Computed values

[the study of doping limits (r2SCAN+rVV10, against HSE06's band edges)] As2S3 (P2_1/c, no. 14): n-type doping limit below the conduction-band bottom = 0.37 eV, p-type doping limit above the valence-band top = 0.07 eV
[the study of doping limits (r2SCAN, against HSE06's band edges)] defect chalcopyrite CdIn2Te4 (I-4, no. 82): n-type doping limit below the conduction-band bottom = 0.134 eV, p-type doping limit above the valence-band top = 0.55 eV
[the study of doping limits (r2SCAN, against HSE06's band edges)] orthorhombic CaZrO3 (Pnma, no. 62): n-type doping limit below the conduction-band bottom = 0.23 eV, p-type doping limit above the valence-band top = 1.75 eV, lower doping limit = 0.23 eV
[the study of doping limits (r2SCAN, against HSE06's band edges)] Cu2HgGeSeS3 (Cm, no. 8): n-type doping limit below the conduction-band bottom = 0.14 eV, p-type doping limit above the valence-band top = 0.17 eV, higher doping limit = 0.17 eV